DFT results

We ran PBE on Si3Ge5 [P-43m] (+1% biaxial strain in the (001) plane) and found that its density is 4.069 g/cm³, its mean distance to the nearest neighbour is 2.452 Å, its shortest distance from Si to its first shell of neighbours is 2.447 Å, its longest distance from Si to its first shell of neighbours is 2.447 Å and its strain normal to the (001) plane is -0.733 %.
We ran PBE on B2 TiNi [Pm-3m] and found that its density is 6.492 g/cm³, its mean distance to the nearest neighbour is 2.606 Å, its lattice constant a is 3.009 Å and its mean distance from the Ni site to its 8 nearest neighbours is 2.606 Å. Measurements on it find a density of 6.45 g/cm³ (austenite) and a = 3.015 Å (B2, 298 K).